DFT results

1. GaP (space group No. 216), P knock-on, 144-atom simulation box at 0 K, 4 bonded Ga neighbours, impulse along [-0.08 -1 -0.75] at 33° to the direction towards one of them, P atom 3.8 Å forward along the recoil axis and 0.6 Å off it: r2SCAN molecular dynamics (remark: not checked against measurements; from the kinematics of one head-on collision with a free atom) minimum incident H ion energy to transfer the threshold displacement energy (any surviving defect) 161 eV, minimum incident He ion energy to transfer the threshold displacement energy (any surviving defect) 48.6 eV, minimum incident B ion energy to transfer the threshold displacement energy (any surviving defect) 25.7 eV, minimum incident F ion energy to transfer the threshold displacement energy (any surviving defect) 20.9 eV, minimum incident Ar ion energy to transfer the threshold displacement energy (any surviving defect) 20.0 eV, minimum incident As ion energy to transfer the threshold displacement energy (any surviving defect) 23.8 eV
2. polar orthorhombic (Pca21) Hf0.5Zr0.5O2 with Pr on 6.25% of the cation sites and compensating vacancies on 1.56% of the O sites, stress-free, one quasi-random Hf15Zr15Pr2O63 cell, uniform polarization reversal with the polar and spacer layers swapping roles: r²SCAN (remark: not checked against measurements; the saddle didn't fully converge; the band's highest image may be no saddle; another path to the same state is lower) activation barrier for ferroelectric switching 66.1 meV per formula unit
3. (0001) GaN capped with Al<sub>2</sub>SiO<sub>5</sub>, Ga atom (bonded to 3 N at 1.87 to 1.89 Å and 1 H at 1.95 Å; bonded to the added H; 3.4 Å into the GaN from the interface at the N face (000-1) of GaN) at interstitial H (charge +1; 5.4 Å into the GaN from the interface at the N face (000-1) of GaN) in a stack: r2SCAN ΔSCF on HSE06 geometries (remark: atoms' shifts narrowly missed their lab check; one small model of the interface) E<sub>B</sub>(Ga 2p) − ⟨E<sub>B</sub>⟩(Ga 2p inside defect-free GaN) 1.27 eV
4. alpha-quartz SiO2 (space group P3221), B on Si's site next to interstitial Li, charge +1, spin 1/2, about C1 symmetry, nucleus: B with 3 O at 1.35 to 1.41 Å, part of the defect, 2.49 Å from the atom with the most spin: HSE06 (remark: in a test radical the isotropic part was over 25% off the all-electron value) smallest-magnitude principal value of the ¹¹B hyperfine tensor -1.44 MHz, intermediate-magnitude principal value of the ¹¹B hyperfine tensor -1.72 MHz, boron-11 HFC principal value (largest in magnitude) 2.15 MHz, core-polarization correction to the ¹¹B Fermi-contact hyperfine coupling 0.11 MHz
5. V_As near the interface of coherently strained In<sub>0.5</sub>Ga<sub>0.5</sub>As on InP(001), 9.6 Å deep in In<sub>0.5</sub>Ga<sub>0.5</sub>As from interface 2, site coordinated by 2 Ga and 2 In: r²SCAN (remark: one site in one model; one charge is only metastable; not converged with the cell's size; the same calculation in HSE06 missed its lab check) (+1/-1) charge transition level above the VBM of In<sub>0.5</sub>Ga<sub>0.5</sub>As 0.49 eV, (0/-1) charge transition level above the VBM of In<sub>0.5</sub>Ga<sub>0.5</sub>As 0.46 eV, (-1/-2) charge transition level above the VBM of In<sub>0.5</sub>Ga<sub>0.5</sub>As 0.86 eV
6. hydrogenated amorphous silicon carbide (SiC:H) with 42% H (modelled as Si40C44H60), reaction Si-C + CH3OH → Si-OCH3 + H-C of one molecule with one Si-C bond, at one 1.89 Å bond picked as typical, with the attacked Si bonded to 4 C, and the leaving C to 2 H and 2 Si at angles of 105°, 107° and 115° to the bond: r2SCAN+rVV10 (remark: the glass is a bond-switching model; other bonds change too) ZPE correction to the reaction energy (from the gas-phase molecule and pristine glass) 0.10 eV
7. amorphous Si4O5N2, reaction Si-O + H2 → Si-H + H-O of one molecule with one Si-O bond, at one 1.65 Å bond picked as typical, with the attacked Si bonded to 2 O and 2 N, and the leaving O to 2 Si at an angle of 139° to the bond: r2SCAN+rVV10 (remark: not checked against measurements; a learned potential made the glass) reactant complex energy with respect to the isolated molecule and the empty glass 0.12 eV
8. Ge(111) with one H on each top Ge atom, etch step (*Ge)SiCl3 + Cl(g) → *Ge• + SiCl4(g) (Cl• breaking the last Si-Ge back bond, from the Si side), 1.25 nm² surface cell: rev-vdW-DF2//r2SCAN+rVV10 (remark: not checked against measurements; the gas has taken charge in one state, which semilocal DFT tends to put too low; without the halogen atom's spin-orbit coupling) E<sub>ads</sub> of the reactant prior to reaction (more negative = stronger binding) -0.59 eV
9. phosphorus substituting for silicon with added hydrogen close to the interface of SiO<sub>2</sub> with the (0001) and (000-1) faces of 4H-SiC, 3.2 Å from the SiO<sub>2</sub>/4H-SiC(0001) Si-face interface (interface 1), on the 4H-SiC side: HISS (remark: one site in one model; shallow levels aren't counted; the passivant doesn't stay bonded at the defect) trap charge state in equilibrium with E<sub>F</sub> at E<sub>v</sub> of 4H-SiC 2 e, q at E<sub>F</sub> = E<sub>CBM</sub> (4H-SiC) 0.00 e
10. Si(100)(2×1)-H, one H per dimer atom, with F substituted for H at 6.8 nm⁻², one impact of a neutral 25 eV Ar atom, normal incidence at 0 K, aimed 0.1 Å off the highest Si, the path missing an F 1.5 Å above the top by 0.59 Å and a top-level Si by 0.10 Å: r2SCAN molecular dynamics (remark: not checked against measurements; one trajectory, not a mean) kinetic energy E<sub>k</sub> of Ar after scattering from the surface 0.75 eV, fraction of incident energy retained by the reflected Ar 3.0 %, polar exit angle θ<sub>f</sub> of scattered Ar, measured from the normal 6 °, angle between the incoming and outgoing velocity vectors of the reflected argon 174 °
11. monoclinic HfO<sub>2</sub> (space group No. 14), complex of a C dopant on an O site and a La dopant on a Hf site (CO–LaHf), O site surrounded by 4 Hf atoms averaging 2.20 Å away, m<sub>tot</sub>(q = -1) = 0 μB, m<sub>tot</sub>(q = -2) = 1 μB, q = -1 not in its ground-state configuration: r²SCAN (remark: a lower electronic state was found; the host also self-traps holes; such barriers missed their lab check, and real ones can be far lower) classical activation energy for hole capture at charge -2, from the CC diagram 0.48 eV, activation barrier for capture of a hole at charge -2, Marcus model 0.40 eV
12. polar orthorhombic (Pca21) HfO2 with Be on 3.12% of the cation sites and compensating vacancies on 1.56% of the O sites, (001) film at -2% biaxial strain, one quasi-random Hf31BeO63 cell, uniform polarization reversal with oxygen crossing the cation planes, through Pbcm: LDA (remark: the same calculation in r2SCAN+rVV10 missed its lab check; real films switch at far lower fields) forward intrinsic coercive field (maximum-slope estimate from the switching path) 21.9 MV/cm, theoretical intrinsic coercivity from the steepest slope of the polarization-reversal path, backward 20.0 MV/cm
13. aqueous cleavage of the Si-H bond of Si(OH)-H on an edge of a ten-atom cage cut from silicon and capped with H, as on a (100) face (a cluster model of silicon) by acid hydrolysis with H3O⁺, 3 additional explicit water molecules, 1 M etchant, direct pathway without adduct formation: ωB97M-V/C-PCM//B3LYP-D4 (remark: this method missed its lab check; probably too high, as the hydronium must stay beside the bond) Gibbs free energy of association of the separated reactants into the reactant complex at 25 °C 33.5 kJ/mol, ΔG(separated reactants → TS) at 25 °C for Si–H rupture accompanied by Si–O formation and H transfer 131.5 kJ/mol, G(product complex) − G(separated reactants) at 25 °C -37.0 kJ/mol
14. Al<sub>3</sub>InP<sub>4</sub> (space group No. 215), Na interstitial defect (Na<sub>i</sub>), atomically ordered alloy: DD-RSH-CAM (remark: a lower state may be missing; this method missed its lab check) highest stable defect charge state 1 e, q<sub>min</sub> (lowest stable charge state) 0.00 e
15. h-BN (space group No. 194), complex of antisite B on the N sublattice and an O dopant on a N site (BN–ON), at the measured lattice, charge 0, spin 1/2, about C1 symmetry, nucleus: B with 2 N at 1.45 Å and 1 B at 1.58 Å, 1.58 Å from the atom with the most spin: HSE06 (remark: in a test radical the isotropic part was over 25% off the all-electron value) smallest-magnitude principal value of the ¹¹B hyperfine tensor -6.94 MHz, intermediate-magnitude principal value of the ¹¹B hyperfine tensor -18.1 MHz, boron-11 HFC principal value (largest in magnitude) -20.2 MHz, core-polarization correction to the ¹¹B Fermi-contact hyperfine coupling -4.11 MHz
16. GaN in the flat-layer P6_3/mmc-type hexagonal structure (planarity imposed), with Mg on 16.7% and Sn on 16.7% of cation sites, zero external stress, random alloy modelled by one Ga<sub>32</sub>Mg<sub>8</sub>Sn<sub>8</sub>N<sub>48</sub> SQS: r2SCAN+rVV10 effective coordination of Ga atoms 3.7, mean bond distance of Ga to its bonded neighbours 1.966 Å, effective coordination of Mg atoms 4.2, mean bond distance of Mg to its bonded neighbours 2.098 Å, effective coordination of Sn atoms 4.5, mean bond distance of Sn to its bonded neighbours 2.091 Å
17. tin in place of an ruthenium atom in amorphous Ru<sub>50</sub>Zr<sub>50</sub>, average over sites: r²SCAN (remark: not checked against measurements; a learned potential made the glass) ΔE<sub>sub</sub>, reference: bulk Sn, bulk Ru -0.26 eV
18. gas-phase reaction of IrCl3 with HN(CH3)2 to form Ir(N(CH3)2)Cl2 by proton transfer and HCl elimination: PW6B95-D3(BJ)//ωB97X-D3(BJ) (remark: the same calculation in ωB97M-V missed its lab check on activation energies; strong spin-orbit coupling is left out) 298 K activation enthalpy for the singlet channel measured from the separated-reactant asymptote -0.9 kJ/mol
19. ZB AsGa, Ti dopant on a Ga site (TiGa), defect charge -1, spin moment 2 μ<sub>B</sub>, concentration 1·10²⁰ cm⁻³, neglecting scattering by free electrons and holes: HSE06 (partly with r2SCAN force constants) + T-matrix and Boltzmann transport (remark: the same calculation in r2SCAN missed its lab check on dopants that give free carriers; leaves out scattering by the defect's spin or reorientation; from a small supercell, whose images affect the defect strongly) average phonon-defect scattering rate at 0.5 THz due to the mass difference only 0.0010 ns⁻¹, average phonon-defect scattering rate at 1 THz due to the mass difference only 0.019 ns⁻¹, average phonon-defect scattering rate at 1.5 THz due to the mass difference only 0.13 ns⁻¹, average phonon-defect scattering rate at 2 THz due to the mass difference only 0.94 ns⁻¹, average phonon-defect scattering rate at 3 THz due to the mass difference only 5.6 ns⁻¹, average phonon-defect scattering rate at 4 THz due to the mass difference only 0.87 ns⁻¹
20. MgO (space group No. 225), vanadium dopant on a Mg site, charge-state-specific ground-state geometry: r²SCAN (remark: the supercell may bias an open shell's anisotropy; not checked against measurements) gradient of formation energy against tensile biaxial strain, (001) plane, charge +1, p-type limit (E<sub>F</sub> at VBM) -7 meV/%, strain derivative of the defect formation energy under uniaxial tension along [110], charge state +1, Fermi level at the VBM -3 meV/%
21. SiGe (F-43m) with Pb replacing 1.56% of the Si atoms (3.7×10²⁰ cm⁻³), long-range-ordered alloy, regularly spaced neutral dopants, constrained to the pristine r2SCAN cell, no SO coupling: HSE06 on r2SCAN geometries (remark: not checked against measurements) electron–dopant scattering potential (rms matrix element × cell volume) for states 0.57 Å⁻¹ apart and 0.04 eV from the band edge 38 eV Å³
22. non-crystalline In-Ga oxide of metal composition In:Ga = 1:2, Ga atom (neighbours O at 1.82, 1.86 and 1.92 Å; H at 1.57 Å; nearest metal Ga at 3.06 Å; 1.57 Å from the defect) at an O vacancy holding one H (charge -1; as H on metal; the missing O was bonded to 1 In and 2 Ga; nearest metals Ga at 1.8 Å, In at 2.1 Å, Ga at 2.4 Å, In at 3.0 Å and Ga at 3.6 Å): HSE06 on r2SCAN geometries (remark: such values missed their lab check; a learned potential made the glass; it may ionize in a larger cell; metals trap two of the electrons, and in HSE06 such forms are almost never as stable as charge +1) ⁷¹Ga quadrupolar coupling constant C_Q 21.5 MHz, quadrupole asymmetry parameter η 0.42
23. W (space group No. 229), random distribution of S on the W sublattice, defect-to-lattice-site ratio 12.0:100: PBEsol (remark: not fully relaxed) smallest nearest-neighbour separation between sulfur atoms 2.75 Å, shortest S–W distance 2.30 Å, smallest nearest-neighbour separation between tungsten atoms 2.54 Å
24. Ga<sub>2</sub>O<sub>3</sub> in the amorphous phase, O atom (bonded to 3 Ga; 3.21 Å from the defect) at an O vacancy (charge +2; the missing O was bonded to 3 Ga; nearest metals Ga at 1.4 Å, Ga at 2.0 Å, Ga at 2.3 Å, Ga at 2.7 Å and Ga at 3.3 Å): HSE06 on r2SCAN geometries (remark: such values missed their lab check; a learned potential made the glass) nuclear quadrupole coupling constant C_Q of ¹⁷O 4.98 MHz
25. SiH<sub>3</sub>Cl(ads) → SiH<sub>3</sub>(ads) + Cl(ads) on Me-amd-precovered (3.2 nm⁻²) Co/Si-terminated CoSi(100), 1.56 nm² cell, Me-amd: N,N'-dimethylacetamidinate: r2SCAN+rVV10//rev-vdW-DF2 (remark: the same calculation in rev-vdW-DF2 missed its lab check on clean surfaces' barriers; the layer has a lower arrangement that the search missed; the slab's lower magnetic state isn't used) E<sub>TS</sub> relative to the gas-phase reactant -0.10 eV
26. TaN (space group P-6m2), interstitial Mn: r²SCAN (remark: not checked against measurements) solution energy of Mn relative to bulk Mn 8.13 eV
27. Rh(PF<sub>3</sub>) adsorbate on Rh(100): RPBE//rev-vdW-DF2 (remark: the same calculation in rev-vdW-DF2 missed its lab check; a ligand is bound by another atom than usual) ΔE<sub>f</sub> [Rh(s), HF(g), PH<sub>3</sub>(g), H<sub>2</sub>(g) reference] -1.29 eV
28. fluorinated α-Al<sub>2</sub>O<sub>3</sub>(0001) with 10.2×10¹⁴ F/cm², ligand transfer F* + Al(C2H5)3 → C2H5* + AlF(C2H5)2, which hands C2H5 to a top Al atom (originally bonded to 2 O and 2 F), 1.37 nm² surface cell: rev-vdW-DF2//r2SCAN+rVV10 (remark: r2SCAN+rVV10 missed its lab check on barriers; a higher saddle may lie on the way; a more strongly bound state lies off this path; the starting site has a lower form) maximum energy climb along the path through desorption, from any state to a later one 0.92 eV
29. tetragonal HfO<sub>2</sub>:Ce (P42/nmc, Ce at 12.5% of cations), epitaxially strained to the (111) plane of the polar phase at +2% biaxial strain, in its own lowest-energy orientation, single Hf<sub>28</sub>Ce<sub>4</sub>O<sub>64</sub> SQS: HSE06 on r2SCAN+rVV10 geometries (remark: not checked against measurements; the tetragonal cell is distorted, and is tetragonal only on average) highest occupied electronic level measured from that of the polar Pca2_1 film, with energies lined up at the anions -0.07 eV, ΔE<sub>CBM</sub> vs polar Pca21 film (anion alignment) -0.02 eV
30. β-Si3N4(0001) with 6.0 NH2 and 6.0 NH per nm², etch step (*N)SiF3 + HF(g) + MeOH(g) → *NH + CH3OH(g) + SiF4(g) (HF breaking the last Si-N back bond, with MeOH as the proton's relay; once the site has reacted with 2 HF; the site also has a dative bond), 1.50 nm² cell: r2SCAN+rVV10 (remark: the reference surface relaxed to a lower form) length of the newly formed N–H bond in the product 1.01 Å
31. hydroxylated monoclinic ZrO2(001), with 7.5 bridging OH per nm², Al atom (in CH3AlCl; bonded to C and Cl, and to 3 O of the surface) of the adsorbed product of the step O-H* + AlMe2Cl → O-AlMeCl* + CH4, coverage 0.93 per nm²: r2SCAN+rVV10 (remark: the product may have lower forms) bonded Al–C distance 1.96 Å, bonded Al–Cl distance 2.38 Å, minimum adsorbate–substrate bond length d(Al–O) 1.82 Å, longest Al–O bond length to the surface 1.96 Å, height h above the top non-H atom of the adsorbate-free slab 0.7 Å
32. GeSe glass, reaction Ge-Se + CH3OH → Ge-OCH3 + H-Se of one molecule with one Ge-Se bond, a 2.4 Å bond chosen as representative, in a 96° Ge–Se–Ge bridge, with 2 Se and 2 Ge on the attacked Ge and 2 Ge on the leaving Se: r2SCAN+rVV10 (remark: a learned potential made the glass) zero-point contribution to the precursor-state energy (referenced to the gas-phase molecule and pristine glass) 0.04 eV, zero-point energy (ZPE) contribution to the transition state energy, referenced to the isolated molecule and the empty glass -0.12 eV